r2SCAN+rVV10 gives Al₅As₃S₃ in Pmm2 an electron effective mass in the lightest direction of 0.23 m₀, an effective electron mass m_n* in the direction of largest mass of 0.58 m₀, an energy separation to the next conduction band at the CBM of 0.71 eV, a smallest splitting between the lowest and next conduction bands near the conduction band minimum of 0.09 eV, a magnitude of the exchange splitting of the conduction band edge of 0.00 eV and a hole effective mass in the lightest direction of 0.17 m₀.